Computed values

Task: estimate the HSE06 result for Na2HfCl2Br4 (C2/m).
Answer: calculated Eg (direct) 4.506 eV

Q: What does HSE06 give for NbWRu6Si4 (I4/mmm) (-0.5% uniaxial strain along [001])?
A: The DOS near EF (about ±0.4 eV) is 0.346 states/eV per atom.

Task: estimate the PET-OMat-S (machine-learned potential) result for CsRbBi2S4 (C2) (+2.4% shear strain between [100] and [010]) (remark: without LO-TO splitting).
Answer: ω_max(Γ) 298 cm-1

Q: What does LDA give for ZrMoSi2 (P2_1/m)?
A: The DOS near EF (about ±0.2 eV) is 0.479 states/eV per atom.

Q: What does BEEF-vdW give for InGa2AlAs4 (I-42m)?
A: The calculated bandgap is 0.22 eV.

Q: What does PBEsol give for ZnHg3S4 (I-42m)?
A: The frequency of the lowest Γ-point optical mode (negative values denote imaginary frequencies) is 29.20 cm-1.

Task: estimate the r2SCAN result for NbTi5C6 (P-3m1) (+1.5% uniaxial strain along [0001]).
Answer: average lateral strain -0.289 %

Task: estimate the SevenNet-0 (machine-learned potential) result for Ru2Cu2Zn3Cd (Fmmm) (+2% biaxial strain in the (001) plane).
Answer: mean atomic volume 14.4 Å3/atom

Q: What does AM05 give for Ga2InAsS3 (Cm)?
A: The calculated Eg (direct) is 0.618 eV.

Q: What does r2SCAN give for Mg3Zn2CdCl6 (C2/m) (remark: doubtful: it relaxed to a cell whose proportions differ from the given one's by over 8%)?
A: The E_f is -1.37 eV/atom.

Q: What does HSE06 give for Zr2Ir3Cd2 (R-3m)?
A: The DOS near EF (about ±0.2 eV) is 0.404 states/eV per atom, the polycrystalline shear modulus in the Voigt-Reuss-Hill approximation is 47.28 GPa, the E_Hill is 128.1 GPa, the C11 is 254.1 GPa, the C12 is 128.4 GPa and the C13 is 86.97 GPa.

Q: What does optB86b-vdW give for NbNi4 (I4/m)?
A: The DOS near EF (about ±0.2 eV) is 1.154 states/eV per atom.